Relaxed structures from a DFT study of an As vacancy near the interface of pseudomorphic Al0.25Ga0.75As on GaAs(001)

They can include metastable forms and reference structures, such as a clean host or a free molecule. Learned potentials proposed many of the starting structures, and made any amorphous part.

A periodic cell (Al12As95Ga84, charge +3), relaxed in r2SCAN:
191
Lattice="11.3359 0 0 0 11.3359 0 0 0 34.0223" pbc="T T T"
As 1.41 1.426 0.699
As 7.077 1.428 0.7
As 4.247 4.263 0.7
As 9.914 4.264 0.699
As 1.41 7.097 0.702
As 7.079 7.094 0.699
As 4.246 9.932 0.699
As 9.915 9.932 0.701
Ga 2.832 0.016 2.131
Ga 8.499 0.016 2.13
Ga 11.333 2.849 2.128
Ga 5.666 2.851 2.133
Ga 2.832 5.684 2.13
Ga 8.499 5.684 2.131
Ga 5.665 8.517 2.128
Ga 11.333 8.521 2.135
As 4.245 1.437 3.543
As 9.914 1.439 3.54
As 1.411 4.271 3.538
As 7.079 4.274 3.545
As 4.248 7.104 3.541
As 9.913 7.105 3.543
As 1.412 9.946 3.548
As 7.078 9.939 3.538
Ga 5.665 0.023 4.967
Ga 11.332 0.035 4.976
Ga 2.83 2.861 4.968
Ga 8.503 2.86 4.97
Ga 5.666 5.696 4.974
Ga 11.334 5.691 4.967
Ga 2.834 8.526 4.969
Ga 8.495 8.527 4.969
As 7.082 1.443 6.375
As 1.407 1.464 6.391
As 4.243 4.282 6.38
As 9.916 4.284 6.384
As 1.414 7.11 6.376
As 7.079 7.118 6.389
As 4.251 9.946 6.382
As 9.914 9.948 6.376
Ga 2.824 0.03 7.793
Ga 8.503 0.035 7.801
Ga 0 2.893 7.831
Ga 5.669 2.868 7.795
Ga 2.831 5.703 7.809
Ga 8.505 5.705 7.811
Ga 5.665 8.536 7.821
Ga 11.331 8.529 7.799
As 4.24 1.452 9.197
As 9.918 1.451 9.216
As 7.081 4.287 9.208
As 4.234 7.122 9.23
As 9.924 7.124 9.228
As 1.414 9.944 9.205
As 7.105 9.946 9.227
As 1.399 4.341 9.258
Ga 5.678 0.05 10.602
Ga 2.842 2.894 10.609
Ga 8.505 2.881 10.626
Ga 5.664 5.702 10.629
Ga 11.309 11.331 10.62
Ga 0.006 5.792 10.731
Ga 2.78 8.508 10.652
Ga 8.529 8.531 10.67
As 1.374 1.466 12.006
As 7.065 1.468 12.021
As 4.231 4.304 12.044
As 9.927 4.287 12.049
As 7.086 7.109 12.046
As 4.272 9.905 12.017
As 9.944 9.952 12.099
As 1.358 7.28 12.219
Ga 3.078 0.276 13.199
Ga 8.48 0.052 13.42
Ga 5.683 2.901 13.443
Ga 2.778 5.705 13.449
Ga 11.308 2.855 13.483
Ga 8.532 5.719 13.46
Ga 5.704 8.533 13.483
Ga 0.069 8.879 13.835
As 4.273 7.062 14.841
As 9.942 1.365 14.854
As 4.288 1.456 14.896
As 1.418 4.249 14.87
As 7.132 4.257 14.866
As 9.95 7.141 14.88
As 7.13 9.92 14.869
Ga 0.056 10.959 15.924
Ga 2.777 2.792 16.308
Ga 8.525 2.79 16.286
Ga 5.676 5.612 16.302
Ga 11.305 5.648 16.262
Ga 8.488 8.451 16.328
Ga 5.704 11.308 16.264
Ga 3.036 8.256 16.517
As 1.349 1.215 17.518
As 9.946 9.888 17.647
As 7.084 1.396 17.691
As 4.235 4.202 17.69
As 9.923 4.219 17.686
As 1.372 7.029 17.73
As 7.065 7.036 17.712
As 4.271 9.933 17.709
Ga 11.334 2.71 19.015
Ga 5.661 2.802 19.119
Ga 2.838 5.606 19.138
Ga 8.502 5.625 19.123
Ga 5.676 8.456 19.14
Ga 11.311 8.499 19.128
Ga 2.783 11.325 19.09
Ga 8.525 11.31 19.08
As 4.229 1.38 20.507
As 9.92 1.381 20.511
As 1.396 4.152 20.476
As 7.082 4.213 20.53
As 4.237 7.054 20.535
As 9.914 7.052 20.525
As 1.418 9.888 20.529
As 7.105 9.893 20.509
Ga 2.828 2.797 21.947
Ga 8.504 2.8 21.947
Al 0.001 5.608 21.912
Al 5.666 5.637 21.946
Al 5.663 11.303 21.923
Al 11.333 11.306 21.941
Ga 2.826 8.473 21.963
Ga 8.502 8.469 21.956
As 7.075 1.382 23.347
As 1.404 7.035 23.343
As 1.408 1.385 23.36
As 4.245 4.224 23.353
As 9.921 4.223 23.353
As 7.077 7.056 23.36
As 4.255 9.896 23.354
As 9.918 9.896 23.358
Ga 5.665 2.807 24.777
Ga 11.334 2.81 24.786
Ga 2.83 5.641 24.782
Ga 8.503 5.643 24.781
Ga 5.666 8.479 24.787
Ga 11.332 8.467 24.775
Ga 2.833 11.311 24.783
Ga 8.496 11.312 24.782
As 4.246 1.399 26.196
As 9.91 1.399 26.196
As 1.414 4.23 26.199
As 7.082 4.228 26.192
As 4.243 7.066 26.195
As 9.912 7.065 26.198
As 1.414 9.891 26.19
As 7.082 9.898 26.2
Ga 2.833 2.818 27.629
Ga 8.499 2.819 27.628
Al 5.667 5.652 27.615
Al 11.335 5.653 27.62
Ga 2.831 8.485 27.628
Ga 8.5 8.487 27.629
Al 5.666 11.322 27.619
Al 11.334 11.317 27.612
As 1.408 1.403 29.033
As 7.077 1.405 29.037
As 4.249 4.245 29.035
As 9.916 4.244 29.036
As 1.409 7.073 29.038
As 7.076 7.072 29.035
As 4.248 9.912 29.036
As 9.917 9.912 29.036
Ga 5.666 2.829 30.466
Ga 11.333 2.828 30.465
Ga 2.832 5.662 30.467
Ga 8.499 5.663 30.466
Ga 5.665 8.496 30.466
Ga 11.333 8.497 30.466
Ga 2.831 11.33 30.465
Ga 8.5 11.331 30.466
As 4.244 1.419 31.879
As 9.912 1.419 31.881
As 1.412 4.25 31.88
As 7.08 4.25 31.88
As 4.244 7.087 31.881
As 9.912 7.087 31.881
As 1.412 9.918 31.88
As 7.081 9.918 31.88
Al 5.666 0.006 33.305
Al 11.334 0.005 33.305
Ga 2.832 2.839 33.312
Ga 8.499 2.84 33.313
Al 5.666 5.673 33.305
Al 11.334 5.675 33.306
Ga 2.831 8.508 33.313
Ga 8.5 8.508 33.313

A periodic cell (Al12As95Ga84, charge +3), relaxed in r2SCAN:
191
Lattice="11.3359 0 0 0 11.3359 0 0 0 34.0223" pbc="T T T"
As 1.421 1.404 0.702
As 7.088 1.406 0.699
As 4.258 4.242 0.7
As 9.924 4.243 0.7
As 1.42 7.074 0.699
As 7.089 7.073 0.7
As 4.256 9.91 0.701
As 9.926 9.91 0.7
Ga 0.001 2.82 2.13
Ga 5.67 2.82 2.131
Ga 2.835 5.654 2.128
Ga 8.502 5.653 2.133
Ga 0.002 8.487 2.131
Ga 5.669 8.487 2.13
Ga 2.835 11.319 2.135
Ga 8.504 11.322 2.128
As 4.258 1.396 3.543
As 9.923 1.397 3.541
As 1.421 4.233 3.538
As 7.088 4.231 3.545
As 4.257 7.062 3.54
As 9.926 7.064 3.543
As 1.421 9.895 3.548
As 7.09 9.901 3.538
Ga 2.835 2.812 4.966
Ga 8.502 2.807 4.973
Ga 0.003 5.643 4.97
Ga 5.665 5.642 4.972
Ga 2.837 8.469 4.974
Ga 8.503 8.48 4.965
Ga 5.674 11.312 4.97
Ga 11.335 11.313 4.971
As 1.421 1.392 6.377
As 7.091 1.385 6.389
As 4.253 4.218 6.384
As 9.927 4.22 6.38
As 1.428 7.04 6.391
As 7.088 7.059 6.375
As 4.256 9.891 6.377
As 9.919 9.892 6.382
Ga 0.003 2.8 7.809
Ga 5.663 2.797 7.812
Ga 2.834 5.611 7.83
Ga 8.5 5.634 7.793
Ga 0.009 8.473 7.793
Ga 5.667 8.468 7.801
Ga 2.839 11.308 7.8
Ga 8.505 11.303 7.821
As 4.246 1.377 9.229
As 9.936 1.379 9.23
As 7.089 4.215 9.208
As 9.93 7.049 9.196
As 4.252 7.051 9.216
As 1.42 9.893 9.206
As 7.065 9.893 9.227
As 1.437 4.161 9.259
Ga 8.505 2.8 10.629
Ga 5.665 5.621 10.626
Ga 11.328 5.608 10.608
Ga 2.861 8.507 10.62
Ga 8.492 8.452 10.602
Ga 2.828 2.71 10.731
Ga 0.055 11.33 10.652
Ga 5.64 11.306 10.671
As 7.084 1.393 12.046
As 4.244 4.215 12.049
As 9.94 4.198 12.043
As 1.459 7.037 12.006
As 7.105 7.033 12.021
As 9.898 9.934 12.017
As 4.226 9.885 12.1
As 1.478 1.221 12.22
Ga 11.092 8.227 13.2
Ga 0.057 2.797 13.447
Ga 8.488 5.6 13.442
Ga 5.691 8.449 13.419
Ga 5.638 2.783 13.461
Ga 2.862 5.646 13.483
Ga 8.466 11.305 13.483
Ga 2.766 10.958 13.835
As 9.895 1.442 14.839
As 4.219 1.362 14.88
As 7.039 4.245 14.865
As 1.417 4.253 14.87
As 9.881 7.048 14.895
As 4.228 7.138 14.853
As 7.041 9.917 14.869
Ga 2.781 8.878 15.928
Ga 5.683 0.051 16.325
Ga 2.865 2.855 16.265
Ga 8.494 2.89 16.305
Ga 0.057 5.711 16.303
Ga 5.644 5.712 16.283
Ga 8.466 8.53 16.267
Ga 11.133 0.247 16.513
As 1.482 7.285 17.518
As 4.229 9.954 17.649
As 1.459 1.471 17.729
As 7.102 1.464 17.712
As 4.25 4.287 17.686
As 9.938 4.304 17.689
As 7.082 7.103 17.69
As 9.901 9.908 17.709
Ga 2.833 5.791 19.015
Ga 2.859 0.004 19.13
Ga 8.494 0.046 19.139
Ga 5.668 2.878 19.122
Ga 11.33 2.897 19.138
Ga 8.508 5.7 19.119
Ga 0.051 8.514 19.089
Ga 5.645 8.527 19.082
As 4.251 1.457 20.525
As 9.926 1.456 20.535
As 1.441 4.343 20.477
As 7.093 4.285 20.53
As 4.242 7.126 20.511
As 9.934 7.128 20.505
As 1.421 9.945 20.53
As 7.071 9.941 20.509
Al 0.007 0.032 21.947
Al 5.668 0.033 21.941
Ga 2.835 2.896 21.928
Al 0.004 5.707 21.932
Al 5.665 5.704 21.933
Ga 8.507 8.535 21.938
Ga 8.502 2.867 21.962
Ga 2.835 8.533 21.956
As 1.422 1.461 23.343
As 7.087 7.114 23.347
As 7.084 1.44 23.36
As 4.257 4.289 23.355
As 9.931 4.287 23.353
As 1.417 7.109 23.359
As 4.258 9.95 23.358
As 9.922 9.952 23.354
Ga 2.835 0.035 24.775
Ga 8.503 0.024 24.787
Ga 0.003 2.863 24.783
Ga 5.667 2.86 24.781
Ga 2.835 5.694 24.786
Ga 8.503 5.696 24.778
Ga 5.673 8.528 24.782
Ga 11.334 8.527 24.783
As 4.252 1.441 26.197
As 9.923 1.441 26.195
As 1.423 4.27 26.2
As 7.091 4.271 26.193
As 4.255 7.109 26.196
As 9.919 7.108 26.197
As 1.422 9.944 26.19
As 7.091 9.937 26.2
Al 0 0.017 27.617
Al 5.668 0.017 27.618
Ga 2.834 2.85 27.631
Ga 8.502 2.852 27.627
Al 0 5.685 27.618
Al 5.669 5.684 27.617
Ga 2.835 8.522 27.624
Ga 8.502 8.518 27.631
As 1.418 1.425 29.037
As 7.087 1.426 29.035
As 4.259 4.265 29.036
As 9.926 4.265 29.036
As 1.419 7.096 29.034
As 7.086 7.092 29.037
As 4.257 9.933 29.036
As 9.926 9.933 29.037
Ga 2.835 0.007 30.467
Ga 8.502 0.007 30.466
Ga 0 2.84 30.466
Ga 5.669 2.841 30.466
Ga 2.835 5.675 30.465
Ga 8.503 5.674 30.467
Ga 0.002 8.509 30.466
Ga 5.668 8.508 30.466
As 4.254 1.419 31.88
As 9.922 1.419 31.881
As 1.423 4.25 31.881
As 7.091 4.251 31.881
As 4.254 7.087 31.88
As 9.922 7.087 31.88
As 1.423 9.919 31.881
As 7.09 9.918 31.881
Ga 2.835 2.829 33.313
Ga 8.503 2.83 33.313
Al 0 5.664 33.305
Al 5.669 5.664 33.305
Ga 2.835 8.498 33.312
Ga 8.503 8.498 33.313
Al 0.001 11.332 33.305
Al 5.668 11.332 33.306

A periodic cell (Al12As95Ga84, charge +2, net moment 1 μB), relaxed in r2SCAN:
191
Lattice="11.3359 0 0 0 11.3359 0 0 0 34.0223" pbc="T T T"
As 1.425 1.41 0.701
As 7.092 1.411 0.702
As 4.263 4.248 0.702
As 9.929 4.249 0.701
As 1.425 7.08 0.703
As 7.093 7.078 0.701
As 4.261 9.917 0.701
As 9.932 9.916 0.704
Ga 8.516 -0.001 2.127
Ga 0.013 2.832 2.125
Ga 5.683 2.833 2.13
Ga 2.848 5.666 2.127
Ga 8.516 5.666 2.128
Ga 0.017 8.5 2.132
Ga 5.681 8.501 2.125
Ga 2.848 11.335 2.128
As 4.27 1.412 3.544
As 9.938 1.414 3.542
As 1.434 4.247 3.54
As 7.104 4.248 3.546
As 4.272 7.08 3.541
As 9.939 7.079 3.545
As 1.44 9.917 3.55
As 7.102 9.915 3.54
Ga 0.021 0.002 4.966
Ga 2.855 2.833 4.962
Ga 8.528 2.834 4.968
Ga 0.023 5.663 4.966
Ga 5.692 5.67 4.967
Ga 2.867 8.499 4.97
Ga 8.523 8.501 4.962
Ga 5.692 11.333 4.965
As 1.442 1.418 6.382
As 7.114 1.411 6.38
As 4.275 4.249 6.376
As 9.949 4.247 6.39
As 1.444 7.081 6.377
As 7.116 7.084 6.385
As 4.295 9.91 6.392
As 9.942 9.916 6.377
Ga 8.535 -0.001 7.803
Ga 0.033 2.832 7.815
Ga 5.701 2.837 7.789
Ga 2.867 5.671 7.796
Ga 8.537 5.673 7.806
Ga 0.025 8.498 7.794
Ga 5.724 8.503 7.825
Ga 2.862 11.328 7.788
As 4.285 1.407 9.196
As 9.954 1.403 9.229
As 7.119 4.248 9.209
As 1.443 4.272 9.227
As 4.284 7.086 9.217
As 9.956 7.091 9.228
As 1.44 9.917 9.205
As 7.173 9.903 9.258
Ga 5.726 0.01 10.604
Ga 2.884 2.846 10.597
Ga 8.535 2.832 10.625
Ga 5.713 5.673 10.622
Ga 2.827 8.477 10.616
Ga 0.004 11.284 10.646
Ga 0.028 5.696 10.665
Ga 8.624 8.51 10.725
As 1.401 1.44 12.016
As 7.136 1.398 12.044
As 4.301 4.233 12.021
As 9.942 4.254 12.046
As 7.119 7.094 12.049
As 4.297 9.879 12.007
As 1.448 7.112 12.1
As 10.11 9.864 12.217
Ga 3.107 0.247 13.198
Ga 5.734 2.849 13.44
Ga 2.885 5.648 13.416
Ga 8.537 11.282 13.446
Ga 0.031 2.873 13.48
Ga 8.551 5.699 13.458
Ga 5.688 8.476 13.481
Ga 0.369 8.573 13.829
As 9.897 1.44 14.84
As 4.287 1.456 14.896
As 1.419 4.296 14.87
As 7.091 4.296 14.866
As 4.197 7.11 14.854
As 9.971 7.117 14.881
As 7.083 9.92 14.871
Ga 2.458 8.557 15.932
Ga 8.448 2.841 16.305
Ga 2.806 2.871 16.266
Ga 5.624 5.692 16.283
Ga 11.285 5.655 16.322
Ga 8.482 8.474 16.264
Ga 5.625 11.281 16.302
Ga 11.096 0.196 16.508
As 4.055 9.855 17.522
As 1.428 1.433 17.709
As 7.034 1.398 17.69
As 9.874 4.235 17.712
As 4.233 4.254 17.692
As 1.383 7.107 17.652
As 7.05 7.087 17.688
As 9.867 9.878 17.73
Ga 5.548 8.502 19.018
Ga 8.44 0.006 19.138
Ga 5.636 2.828 19.119
Ga 11.289 2.841 19.139
Ga 2.809 5.691 19.083
Ga 8.459 5.668 19.123
Ga 11.333 8.478 19.13
Ga 2.824 11.286 19.091
As 4.21 1.402 20.51
As 9.881 1.409 20.537
As 7.053 4.243 20.532
As 1.396 4.264 20.512
As 4.212 7.093 20.514
As 9.88 7.085 20.527
As 1.392 9.915 20.532
As 6.995 9.895 20.481
Ga 2.802 2.829 21.94
Al 5.634 5.67 21.934
Al 11.304 5.667 21.942
Ga 8.443 8.5 21.93
Al 5.631 11.331 21.934
Al 11.306 11.329 21.948
Ga 8.47 2.834 21.964
Ga 2.805 8.5 21.958
As 9.877 9.914 23.346
As 1.385 1.413 23.358
As 7.05 1.404 23.357
As 4.225 4.249 23.351
As 9.899 4.252 23.363
As 1.386 7.076 23.36
As 7.048 7.077 23.358
As 4.229 9.919 23.363
Ga 2.81 0 24.784
Ga 5.642 2.832 24.779
Ga 11.314 2.832 24.788
Ga 2.81 5.662 24.783
Ga 8.477 5.668 24.783
Ga 5.644 8.5 24.788
Ga 11.302 8.498 24.776
Ga 8.475 11.332 24.784
As 4.229 1.416 26.2
As 9.897 1.413 26.199
As 1.4 4.245 26.203
As 7.066 4.245 26.197
As 4.229 7.08 26.2
As 9.896 7.083 26.201
As 1.393 9.913 26.194
As 7.067 9.913 26.203
Al 5.652 -0.001 27.618
Ga 2.82 2.832 27.631
Ga 8.486 2.832 27.628
Al 5.653 5.666 27.617
Al 11.321 5.667 27.618
Ga 2.815 8.5 27.625
Ga 8.487 8.501 27.632
Al 11.32 11.334 27.617
As 1.403 1.408 29.039
As 7.071 1.41 29.039
As 4.245 4.25 29.04
As 9.912 4.25 29.038
As 1.403 7.078 29.039
As 7.071 7.076 29.04
As 4.242 9.917 29.036
As 9.912 9.918 29.04
Ga 5.662 2.832 30.466
Ga 11.33 2.832 30.465
Ga 2.828 5.667 30.465
Ga 8.496 5.666 30.466
Ga 5.661 8.5 30.465
Ga 11.33 8.5 30.466
Ga 2.828 11.333 30.465
Ga 8.496 11.335 30.466
As 4.249 1.413 31.882
As 9.917 1.413 31.884
As 1.417 4.246 31.883
As 7.085 4.245 31.883
As 4.249 7.082 31.883
As 9.918 7.081 31.883
As 1.417 9.913 31.883
As 7.085 9.913 31.883
Al 5.672 -0.001 33.303
Ga 2.839 2.832 33.311
Ga 8.506 2.833 33.311
Al 0.005 5.667 33.304
Al 5.672 5.667 33.303
Ga 2.838 8.501 33.311
Ga 8.507 8.501 33.312
Al 0.004 11.334 33.304

A periodic cell (Al12As95Ga84, charge +2, net moment 1 μB), relaxed in r2SCAN:
191
Lattice="11.3359 0 0 0 11.3359 0 0 0 34.0223" pbc="T T T"
As 1.414 1.414 0.698
As 7.083 1.416 0.697
As 4.253 4.253 0.697
As 9.919 4.253 0.697
As 1.416 7.085 0.698
As 7.083 7.083 0.697
As 4.25 9.92 0.698
As 9.922 9.922 0.698
Ga 8.501 0.001 2.122
Ga 5.668 2.835 2.124
Ga 11.335 2.835 2.122
Ga 2.834 5.668 2.122
Ga 8.501 5.668 2.124
Ga 0.002 8.505 2.125
Ga 5.668 8.502 2.122
Ga 2.83 11.333 2.125
As 4.248 1.414 3.533
As 9.918 1.418 3.536
As 1.416 4.252 3.533
As 7.084 4.252 3.539
As 4.253 7.083 3.536
As 9.922 7.087 3.534
As 1.416 9.92 3.548
As 7.084 9.92 3.534
Ga 11.329 0.006 4.968
Ga 2.831 2.831 4.955
Ga 8.502 2.834 4.963
Ga 0.002 5.672 4.956
Ga 5.667 5.669 4.964
Ga 2.839 8.497 4.967
Ga 8.504 8.505 4.955
Ga 5.664 11.334 4.956
As 1.413 1.426 6.378
As 7.077 1.415 6.369
As 4.248 4.244 6.369
As 9.921 4.259 6.369
As 1.42 7.077 6.378
As 7.092 7.088 6.369
As 4.258 9.916 6.378
As 9.91 9.923 6.378
Ga 8.482 0 7.801
Ga 5.663 2.831 7.794
Ga 0 2.854 7.8
Ga 2.833 5.649 7.801
Ga 8.506 5.673 7.794
Ga 0.007 8.51 7.79
Ga 5.687 8.503 7.801
Ga 2.826 11.329 7.789
As 4.242 1.409 9.203
As 9.899 1.436 9.188
As 1.416 4.252 9.245
As 7.084 4.252 9.201
As 4.269 7.067 9.188
As 9.927 7.094 9.203
As 1.416 9.92 9.209
As 7.084 9.919 9.245
Ga 5.63 0.001 10.649
Ga 11.309 0.026 10.592
Ga 2.833 2.797 10.649
Ga 8.493 2.844 10.626
Ga 5.676 5.66 10.626
Ga 2.859 8.476 10.592
Ga 8.537 8.502 10.649
Ga 0 5.705 10.651
As 7.072 1.413 12.035
As 4.246 4.24 12.035
As 9.922 4.263 12.036
As 7.096 7.09 12.036
As 1.398 1.361 12.057
As 1.434 7.142 12.058
As 4.194 9.902 12.057
As 9.973 9.937 12.057
Ga 0.021 2.845 13.423
Ga 2.812 5.657 13.423
Ga 5.679 8.525 13.423
Ga 8.488 11.314 13.423
Ga 5.602 2.769 13.456
Ga 8.566 5.734 13.457
Ga 0.348 8.853 13.52
Ga 2.484 10.988 13.519
As 4.101 1.27 14.792
As 9.887 1.448 14.818
As 7.085 4.251 14.822
As 4.28 7.057 14.819
As 10.067 7.234 14.792
As 1.417 4.25 14.859
As 7.085 9.919 14.86
Ga 5.644 0.023 16.223
Ga 2.856 2.812 16.226
Ga 11.313 5.692 16.223
Ga 8.526 8.48 16.228
Ga 8.472 2.863 16.287
Ga 5.697 5.639 16.284
Ga 11.122 0.215 16.465
Ga 3.049 8.288 16.471
As 1.45 1.432 17.7
As 7.062 1.415 17.671
As 4.252 4.232 17.671
As 9.92 4.274 17.672
As 1.381 7.068 17.701
As 7.104 7.084 17.672
As 9.905 9.886 17.7
As 4.268 9.955 17.701
Ga 8.48 0.019 19.111
Ga 5.667 2.834 19.111
Ga 11.316 2.856 19.111
Ga 2.853 5.645 19.111
Ga 8.502 5.669 19.111
Ga 0.012 8.514 19.146
Ga 5.69 8.483 19.113
Ga 2.821 11.324 19.146
As 4.249 1.421 20.528
As 9.91 1.426 20.52
As 1.42 4.248 20.526
As 7.087 4.249 20.524
As 4.253 7.082 20.521
As 9.915 7.087 20.529
As 7.088 9.916 20.526
As 1.42 9.916 20.557
Al 5.667 0.001 21.946
Al -0.001 5.67 21.946
Al 5.672 5.665 21.944
Al 11.326 0.01 21.951
Ga 2.835 2.832 21.963
Ga 8.497 2.839 21.959
Ga 2.844 8.492 21.969
Ga 8.504 8.501 21.963
As 1.409 1.416 23.366
As 7.08 1.413 23.363
As 4.255 4.256 23.363
As 9.923 4.255 23.363
As 1.415 7.077 23.366
As 7.08 7.08 23.364
As 4.259 9.921 23.366
As 9.92 9.927 23.366
Ga 2.833 0 24.788
Ga 8.499 0.002 24.792
Ga 5.667 2.834 24.788
Ga 11.334 2.837 24.792
Ga 2.835 5.665 24.793
Ga 8.502 5.669 24.789
Ga 0 8.503 24.788
Ga 5.671 8.501 24.793
As 4.248 1.418 26.203
As 9.916 1.42 26.205
As 1.418 4.249 26.207
As 7.086 4.25 26.203
As 4.25 7.086 26.205
As 9.918 7.088 26.203
As 1.419 9.917 26.203
As 7.087 9.918 26.207
Al -0.001 0.001 27.62
Al 5.667 0 27.62
Ga 2.834 2.833 27.633
Ga 8.501 2.835 27.633
Al 0 5.67 27.62
Al 5.669 5.668 27.62
Ga 2.834 8.502 27.632
Ga 8.503 8.502 27.633
As 1.413 1.413 29.041
As 7.08 1.414 29.04
As 4.254 4.254 29.04
As 9.922 4.256 29.04
As 1.413 7.082 29.041
As 7.082 7.082 29.04
As 4.254 9.923 29.041
As 9.922 9.923 29.041
Ga 2.833 0 30.465
Ga 8.501 0.001 30.465
Ga -0.001 2.835 30.465
Ga 5.667 2.834 30.465
Ga 2.834 5.668 30.465
Ga 8.502 5.669 30.465
Ga 0 8.503 30.465
Ga 5.668 8.502 30.465
As 4.249 1.418 31.882
As 9.917 1.419 31.881
As 1.418 4.25 31.883
As 7.086 4.25 31.881
As 4.25 7.086 31.881
As 9.918 7.087 31.882
As 1.418 9.918 31.881
As 7.086 9.918 31.883
Al -0.001 0.001 33.299
Al 5.667 0 33.302
Ga 2.833 2.833 33.309
Ga 8.501 2.835 33.307
Al 0 5.669 33.301
Al 5.668 5.668 33.3
Ga 2.834 8.502 33.307
Ga 8.503 8.502 33.309

A periodic cell (Al12As95Ga84, charge -2, net moment 1 μB), relaxed in r2SCAN:
191
Lattice="11.3359 0 0 0 11.3359 0 0 0 34.0223" pbc="T T T"
As 1.436 1.394 0.71
As 7.104 1.393 0.71
As 4.275 4.233 0.71
As 9.943 4.233 0.709
As 1.435 7.06 0.709
As 7.104 7.062 0.71
As 4.276 9.901 0.709
As 9.943 9.9 0.71
Ga 0.023 2.812 2.137
Ga 5.69 2.812 2.136
Ga 2.856 5.646 2.137
Ga 8.525 5.646 2.136
Ga 0.022 8.478 2.136
Ga 5.691 8.481 2.137
Ga 2.858 11.314 2.136
Ga 8.524 11.314 2.137
As 7.111 4.226 3.55
As 1.445 9.892 3.547
As 4.278 1.391 3.552
As 9.946 1.391 3.551
As 1.442 4.226 3.552
As 4.277 7.06 3.55
As 9.945 7.058 3.552
As 7.11 9.895 3.552
Ga 2.861 2.808 4.979
Ga 8.529 2.808 4.978
Ga 0.027 5.641 4.982
Ga 5.695 5.642 4.977
Ga 2.862 8.475 4.978
Ga 8.529 8.476 4.979
Ga 0.03 11.307 4.974
Ga 5.695 11.31 4.982
As 1.448 1.382 6.386
As 7.119 1.387 6.392
As 4.281 4.224 6.389
As 9.949 4.218 6.392
As 1.447 7.056 6.391
As 7.113 7.056 6.389
As 4.28 9.889 6.391
As 9.955 9.888 6.386
Ga 0.032 2.793 7.819
Ga 5.697 2.804 7.819
Ga 2.865 5.638 7.823
Ga 8.532 5.639 7.819
Ga 0.034 8.473 7.825
Ga 5.698 8.471 7.824
Ga 2.863 11.303 7.825
Ga 8.544 11.305 7.819
As 4.287 1.384 9.227
As 9.962 1.374 9.242
As 1.453 4.204 9.221
As 7.117 4.219 9.226
As 9.953 7.05 9.227
As 4.274 7.062 9.233
As 1.446 9.89 9.238
As 7.133 9.884 9.221
Ga 0.037 5.622 10.648
Ga 5.715 11.299 10.648
Ga 2.865 2.79 10.67
Ga 8.538 2.798 10.657
Ga 5.697 5.639 10.655
Ga 2.858 8.479 10.685
Ga 8.546 8.471 10.67
Ga 0.04 11.296 10.7
As 1.486 1.357 12.107
As 7.127 1.38 12.064
As 4.283 4.22 12.058
As 9.956 4.209 12.064
As 1.446 7.02 12.057
As 7.116 7.053 12.058
As 4.317 9.891 12.057
As 9.98 9.851 12.108
Ga 0.057 2.805 13.499
Ga 5.715 2.821 13.482
Ga 8.515 5.621 13.482
Ga 2.919 5.68 13.516
Ga 5.656 8.417 13.515
Ga 8.531 11.28 13.499
Ga 0.048 8.384 13.577
Ga 2.953 11.288 13.576
As 4.331 1.437 14.909
As 9.964 1.372 14.9
As 7.087 4.25 14.895
As 1.435 4.265 14.894
As 9.899 7.005 14.91
Ga 1.447 9.891 14.867
As 7.071 9.902 14.894
As 4.114 7.223 14.963
Ga 5.597 5.739 16.24
Ga 2.852 2.837 16.289
Ga 8.515 2.821 16.314
Ga 8.499 8.485 16.29
Ga 0.065 5.711 16.383
Ga 0.029 11.307 16.398
Ga 5.625 11.272 16.382
As 1.542 7.275 17.52
As 4.061 9.795 17.52
As 1.447 1.431 17.749
As 7.087 1.406 17.712
As 9.93 4.25 17.711
As 4.246 4.283 17.703
As 7.053 7.09 17.703
As 9.905 9.889 17.749
Ga 2.76 5.767 19.012
Ga 5.568 8.576 19.012
Ga 5.66 2.846 19.103
Ga 0.004 2.85 19.138
Ga 8.49 5.676 19.103
Ga 0.055 8.424 19.063
Ga 2.912 11.282 19.063
Ga 8.486 11.332 19.138
As 4.251 1.419 20.532
As 9.926 1.41 20.548
As 1.435 4.29 20.521
As 7.085 4.251 20.538
As 4.241 7.095 20.498
As 9.917 7.085 20.532
As 1.421 9.915 20.51
As 7.046 9.902 20.521
Al 5.667 0.004 21.936
Ga 2.835 2.849 21.925
Ga 8.503 2.833 21.947
Al 5.652 5.684 21.914
Al 11.332 5.67 21.935
Ga 2.833 8.504 21.917
Ga 8.488 8.501 21.925
Al 0.018 11.318 21.931
As 1.421 1.416 23.361
As 7.086 1.409 23.373
As 4.259 4.259 23.363
As 9.927 4.25 23.373
As 1.418 7.083 23.365
As 7.077 7.078 23.363
As 4.253 9.918 23.365
As 9.921 9.915 23.36
Ga 0.007 2.826 24.778
Ga 5.67 2.835 24.775
Ga 2.836 5.668 24.775
Ga 8.501 5.666 24.775
Ga 0.002 8.497 24.773
Ga 5.668 8.501 24.775
Ga 2.839 11.335 24.773
Ga 8.51 11.329 24.778
As 4.258 1.412 26.21
As 9.927 1.409 26.213
As 1.426 4.244 26.211
As 7.092 4.244 26.212
As 4.256 7.08 26.211
As 9.924 7.078 26.21
As 1.423 9.913 26.207
As 7.093 9.91 26.211
Ga 2.843 2.827 27.626
Ga 8.511 2.826 27.626
Al 0.007 5.66 27.617
Al 5.675 5.662 27.618
Ga 2.84 8.496 27.624
Ga 8.51 8.494 27.626
Al 0.009 11.327 27.62
Al 5.677 11.329 27.617
As 1.426 1.402 29.05
As 7.093 1.402 29.049
As 4.267 4.244 29.05
As 9.935 4.243 29.049
As 1.424 7.07 29.048
As 7.093 7.07 29.05
As 4.266 9.912 29.048
As 9.935 9.911 29.05
Ga 0.013 2.821 30.467
Ga 5.681 2.822 30.467
Ga 2.846 5.656 30.467
Ga 8.515 5.655 30.467
Ga 0.013 8.489 30.468
Ga 5.68 8.49 30.467
Ga 2.847 11.324 30.468
Ga 8.515 11.323 30.467
As 4.267 1.402 31.893
As 9.935 1.401 31.893
As 1.434 4.234 31.893
As 7.102 4.234 31.894
As 4.266 7.07 31.893
As 9.934 7.069 31.893
As 1.434 9.902 31.894
As 7.102 9.902 31.893
Ga 2.852 2.817 33.317
Ga 8.52 2.817 33.317
Al 0.018 5.65 33.308
Al 5.685 5.651 33.309
Ga 2.852 8.485 33.317
Ga 8.519 8.485 33.317
Al 0.018 11.319 33.309
Al 5.686 11.319 33.308
